Calculations on ordered BeSiP1.5Sb0.5 (C2, monoclinic) with N12 yield a V/N of 18 Å³/atom.
With PET-OMat-S (machine-learned potential), we obtain for Al2PAs (Pmc21) a V/N of 22 Å³/atom.
With PBEsol, we obtain for the Zr-Pd-Al compound Zr2PdAl2 (P4/mbm, tetragonal) a V/N of 18 Å³/atom.
With r2SCAN+SOC, we obtain for tantalum nitride (Ta4N3) (I4/mmm, tetragonal) (+0.8% uniaxial strain along [001]) a V/N of 12 Å³/atom.
With PBEsol, we obtain for the Mn-Fe-Al compound MnFe2Al3 (P4/mmm, tetragonal) (at 4 GPa) a V/N of 12 Å³/atom.
Calculations on ZnSb2S (R3m, rhombohedral) with optB88-vdW yield a V/N of 28 Å³/atom.
Calculations on ordered In0.6Al0.4Sb0.4As0.6 (R3m, rhombohedral) (-2% uniaxial strain along [1-100]) with r2SCAN+D3(BJ)-ATM yield a V/N of 28 Å³/atom.
With PET-OMat-S (machine-learned potential), we obtain for ordered Sn0.375Si0.125Ge0.5 (Cm, monoclinic) (-1.5% uniaxial strain along [001]) a V/N of 28 Å³/atom.